DFT results

Crystal; Space group; Theory; Electron work function [eV]
(131) CaPd4Al surface; Cmmm; DFT-r2SCAN; 4.16